ScAuO₂ (#194), -0.5% biaxial strain in the (0001) plane by AM05 → directionally averaged hole effective mass (harmonic mean) 0.611 m0